DFT results

r2SCAN+U run on HfVSi₂O₇ in C2, No. 5 finished: root mean square displacement (RMSD) of Si along the crystallographic a axis at 298 K = 0.058 Å, √⟨u_b²⟩ of Si at 298 K = 0.065 Å, rms thermal displacement of Si atoms parallel to c at 298 K = 0.057 Å, root mean square displacement (RMSD) of O along the crystallographic a axis at 298 K = 0.079 Å, √⟨u_b²⟩ of O at 298 K = 0.089 Å, rms thermal displacement of O atoms parallel to c at 298 K = 0.083 Å
r2SCAN+rVV10 run on HgCd₂Se₃ in Cc, No. 9 finished: root mean square displacement (RMSD) of Se along the crystallographic a axis at 298 K = 0.141 Å, √⟨u_b²⟩ of Se at 298 K = 0.140 Å, rms thermal displacement of Se atoms parallel to c at 298 K = 0.143 Å